crystal, space group, case, method, remark, result
MgIn10Se8S8, "R-3m, #166", -, r²SCAN, -, density 5.12 g/cm³; energy above competing phases 38 meV/atom; cohesive energy 3.33 eV/atom
Sr6RhCu5As6, P-62m, (11-22) surface, r²SCAN, "on the RhCu2As3 side of (11−22), C next to Rh and Sr, H to Rh", barrier to splitting gaseous CH4 in r2SCAN 0.29 eV; barrier to splitting adsorbed CH4 in r2SCAN 0.48 eV; transition-state energy for splitting CH4 in r2SCAN 0.29 eV
GaZr2SiTe2, "P-4m2, #115", -, r²SCAN, -, formation energy -0.82 eV/atom
barium aluminum oxide Ba2Al3O6, "I-43m, #217", -, r²SCAN, -, volume 19.9 Å³/atom
uranium tantalum nitride UTaN3, "Pnma, #62", -, r²SCAN, -, density 12.26 g/cm³; energy above competing phases 21 meV/atom; cohesive energy 7.04 eV/atom
potassium chromium oxide KCr2O4, "P21/m, #11", (001) slab, r2SCAN+U, -, surface energy 0.54 J/m2
calcium tin telluride CaSnTe2, "I41/amd, #141", (101) slab, r2SCAN+rVV10, -, surface energy 0.50 J/m2
CsGaTe2, C2/c, -, r2SCAN+rVV10, -, formation energy -0.87 eV/atom
Sr3PBr3, "I4132, #214", -, r2SCAN+rVV10, -, magnetic moment 0.00 μB/atom
413 MAX phase AlTi4N3, -, (10-10) slab, PBEsol, -, work function 3.56 eV
calcium aluminum carbide CaAl2C2, "P-3m1, #164", -, r2SCAN+rVV10, -, bulk modulus 134 GPa
NdAuIn intermetallic, "P-62m, #189", -, r²SCAN, -, bulk modulus 86 GPa